Computed values

According to mBEEF, Pb2CdS2Se in Cm (+3% biaxial (001) strain at constant perpendicular cell length) has a strain energy per atom of 6.899 meV/atom and an average in-plane stress (σxx + σyy)/2 (tensile > 0) of 1.311 GPa.
At the PET-MAD-S 1.6 (machine-learned potential) level, B2 PdIn (+2% (111) biaxial strain) shows a strain energy per atom of 8.584 meV/atom and an average in-plane stress (σxx + σyy)/2 (tensile > 0) of 3.874 GPa.
At the PET-OMat-S (machine-learned potential) level, SrGaB2O6 in R-3 (-1% (0001) biaxial strain) shows a strain energy per atom of 1.599 meV/atom and an average in-plane stress (σxx + σyy)/2 (tensile > 0) of -2.195 GPa.
At the r²SCAN level, Al3NPAs in P3m1 (+2% uniaxial strain along [1-100], other dimensions held) shows a strain energy per atom of 2.753 meV/atom and a uniaxial stress σ (positive in tension) of 2.254 GPa.
According to GGA-PBEsol, Au5Sn in R32 (-0.75% uniaxial strain along [0001]) (remark: doubtful: the k-mesh, or the interpolation on it, may be too coarse) has a strain energy per atom of 0.410 meV/atom and a uniaxial stress σ (positive in tension) of -0.856 GPa.
According to r²SCAN, Sr2GeO4 (strontium orthogermanate) in Ama2 (-3% biaxial (010) strain at constant perpendicular cell length) has a strain energy per atom of 18.58 meV/atom and an average in-plane stress (σxx + σyy)/2 (tensile > 0) of -6.923 GPa.
According to DFT-LDA, In3Ga5Se5S3 in P3m1 (+1.5% (0001) biaxial strain) has a strain energy per atom of 3.494 meV/atom and an average in-plane stress (σxx + σyy)/2 (tensile > 0) of 1.515 GPa.
According to LAK, NiAs-type MgSe in P63/mmc (+3% biaxial strain in the (0001) plane, other dimensions held) has a strain energy per atom of 18.18 meV/atom and an average in-plane stress (σxx + σyy)/2 (tensile > 0) of 4.418 GPa.